Simulation summary

Crystal & Symmetry & System & Theory & Result \\
\hline
In3Ga3PSb5 & No. 8 & - & r2SCAN meta-GGA & calculated gap between filled and empty levels 0.182 eV \\
Li2CaY3S6 & No. 12 & - & r2SCAN meta-GGA & density of states within about 0.4 eV of the Fermi level 0.227 states/eV per atom; shear modulus (Hill average) 40.10 GPa; Young's modulus (Hill average) 98.51 GPa; energy of mixing from CaYS2 and LiYS2 in the R-3m structure -4.159 meV/atom; Poisson's ratio (Hill average) 0.228; longitudinal speed of sound in a polycrystal 5.809 km/s \\
Hf3Te2 & I4/mmm & Cu substituting for Hf (13-fold site), 1 in 15 & rVV10 & substitution energy 1.3 eV \\
NbFeIrAl & No. 216 & (110) slab, 8.6-Å-thick slab & r2SCAN meta-GGA & density of states within about 0.2 eV of the Fermi level 0.648 states/eV per atom; spin polarisation near the Fermi level -19.14 %; largest spin moment on one atom 2.638 μB \\
TaNb5As2P4 & Cm & - & r2SCAN meta-GGA & lattice constant a 12.03 Å; lattice constant b 3.375 Å; lattice constant c 10.14 Å \\
V7Cr & No. 139 & (100) slab, 4.2-Å-thick slab & r2SCAN meta-GGA & work function 4.7 eV \\
Mg15Y & No. 187 & Pb_Mg center (site 1 of 5), 1 in every 45 substituted & r2SCAN meta-GGA & lattice constant a 6.488 Å; lattice constant c 10.33 Å; mean distance from the doped site to its 12 nearest neighbours 3.222 Å; change in volume per atom 0.309 % \\
InGaSe2 & No. 123 & - & HSE06 hybrid DFT & volume 23 Å³/atom \\